DFT results

crystal; system; theory; remark; core-level Al 2p3/2 binding energy (from the vacuum level of the adsorbate-free surface, calibrated to one measured line) [eV]
hydroxylated α-Al2O3(0001), with 15.3 bridging OH per nm²; "surface Al atom (bonded to 5 O; 1.4 Å below the adsorbate-free surface's top heavy atom) beside intact adsorbed NbCl5, coverage 0.73 per nm²"; PBEsol ΔSCF on r2SCAN+rVV10 geometries; "its lab check passed, but had no case like this; its calibration, in a metal, may not carry over; a bond of the surface opens"; 77.72